At the hybrid DFT (HSE06) level, a Pb_V center in CaV₂O₅ in P2₁/m (1 of 8 replaced) shows a unit cell dimension a of 5.133 Å, a b-axis lattice constant of 3.621 Å, a lattice parameter c of 11.36 Å, a mean shortest interatomic distance from the doping site of 2.175 Å and a relative variation of the volume per atom of 4.153 %. At the DFT (r2SCAN) level, Na₂LiRhH₆ in P3̄m1 shows a unit cell dimension a of 5.184 Å and a lattice parameter c of 4.952 Å. According to DFT (r2SCAN), a Mn_Ti center in ZrTiMoCu in F4̄3m (1 of 8 replaced) has a unit cell dimension a of 6.396 Å, a ⟨dNN⟩ (dopant site, 8-fold coordination) of 2.781 Å and a relative variation of the volume per atom of -0.396 %. According to DFT (r2SCAN), Hf₃AuCu₂Zn₃ in P31m has a unit cell dimension a of 6.940 Å and a lattice parameter c of 3.535 Å. According to DFT (PBEsol), A15 V3Pd in Pm-3n has a unit cell dimension a of 4.750 Å, a D_calc of 8.032 g cm⁻³, an avg. NN distance rNN of 2.445 Å and an average bond length from V to its 14 closest atoms of 2.760 Å. Experiment gives V3Pd (Pm-3n) a = 4.828 Å (A15). According to DFT (r2SCAN), Pt₆Ni₅P in Immm has a unit cell dimension a of 3.943 Å, a b-axis lattice constant of 6.991 Å and a lattice parameter c of 11.49 Å. According to DFT (PBEsol), Pb₄CdS₂Se₃ in Cm has a unit cell dimension a of 7.261 Å, a b-axis lattice constant of 4.195 Å, a lattice parameter c of 17.25 Å, a D_calc of 7.933 g cm⁻³, an avg. NN distance rNN of 2.922 Å and an average bond length from S to its 6 closest atoms of 2.911 Å. At the DFT (r2SCAN) level, MgCu₅ in R32 shows a unit cell dimension a of 4.505 Å and a lattice parameter c of 12.69 Å.